Simulation summary

tetragonal Y4Sb3O (P4/nmm, tetragonal), (0 0 1)-oriented surface by DFT (r2SCAN) => non-dissociative H2O adsorption energy with the r2SCAN functional -0.87 eV
Y8SiTe7Br2 (P-1) by r²SCAN+rVV10 => calculated energy gap 0.00 eV
monoclinic Ca8Gd15AgO32 (calcium gadolinium silver oxide) (C2/m, monoclinic) by DFT (r2SCAN) => formation energy from the elements -3.33 eV per atom
MnRhGe (Ima2) by DFT (r2SCAN) => formation energy from the elements -0.53 eV per atom
cubic Li3B3Te2O12 (Ia-3d, cubic) by DFT (r2SCAN) => volumetric mass density 4.80 g cm⁻³, cohesive energy 4.96 eV per atom
Y2InN (Cmcm) by DFT (r2SCAN) => shear modulus 65 GPa, Young's modulus E 157 GPa
Co2CN (P-6m2) by DFT (PBEsol) => bulk elastic modulus 316 GPa
CsZr3Te2 (P4/mmm) by rev-vdW-DF2 => total magnetic moment per atom 0.00 μB per atom
trigonal K2V(PO4)2 (P-3, trigonal) by r²SCAN+U (remark: the magnetic order is undecided) => total magnetic moment per atom 0.08 μB per atom
Mo23Rh4Al3 (P4/mmm) by DFT (r2SCAN) => total magnetic moment per atom 0.00 μB per atom
monoclinic La5ThAlGe5 (lanthanum thorium aluminum germanide) (P2_1/m, monoclinic), (0 1 0)-oriented surface by DFT (PBEsol) => γ_surf 0.93 J m⁻²
orthorhombic Na2Ge2O5 (Ima2, orthorhombic), (4 1 1)-oriented surface by DFT (r2SCAN) (remark: perhaps lowered by a distortion) => γ_surf 0.91 J m⁻²
trigonal Ti3CdTlB4 (titanium cadmium thallium boride) (P3m1, trigonal) by DFT (r2SCAN) => formation energy from the elements -0.69 eV per atom
cubic ordered MgTe0.25Se0.75 (P-43m, cubic) by r²SCAN+rVV10 => formation energy from the elements -1.33 eV per atom
La3GaC (Pnma) by DFT (PBEsol) => formation energy from the elements -0.27 eV per atom
cubic Ni4Ga3Sb (nickel gallium antimonide) (Im-3m, cubic) by r²SCAN+rVV10 => volumetric mass density 9.13 g cm⁻³, ΔE vs. competing phases 203 meV/atom, cohesive energy 4.11 eV per atom, DOS at the Fermi level 0.25 per eV per atom
trigonal BiAlTeO6 (P-31c, trigonal) by DFT (r2SCAN) => total magnetic moment per atom 0.00 μB per atom
hexagonal Zr3Ta2Ga3C (zirconium tantalum gallium carbide) (P6_3/mcm, hexagonal), (21-30)-oriented surface by DFT (r2SCAN) => γ_surf 2.15 J m⁻²
hexagonal Zr3C2As2 (P6_3/mmc, hexagonal), (0001)-oriented surface by DFT (r2SCAN) => γ_surf 0.21 J m⁻²
orthorhombic Mn8Si2B3 (Pmmn, orthorhombic), (0 0 1)-oriented surface by DFT (r2SCAN) => r2SCAN-calculated nitrogen adsorption energy ΔE_N -1.15 eV
monoclinic RbKBiNbO6 (Pc, monoclinic) by DFT (r2SCAN) => calculated energy gap 0.12 eV
orthorhombic Pt2AgP (platinum silver phosphide) (Cmcm, orthorhombic) by DFT (r2SCAN) => volumetric mass density 12.36 g cm⁻³, ΔE vs. competing phases 180 meV/atom, cohesive energy 4.59 eV per atom, DOS at the Fermi level 0.38 per eV per atom
tetragonal ordered CdTe0.75S0.25 (I-42m, tetragonal) by DFT (r2SCAN) => bulk elastic modulus 44 GPa
cubic intermetallic Co3Ni (Pm-3n, cubic) by DFT (r2SCAN) => volumetric mass density 9.02 g cm⁻³, ΔE vs. competing phases 108 meV/atom, cohesive energy 4.62 eV per atom, DOS at the Fermi level 1.02 per eV per atom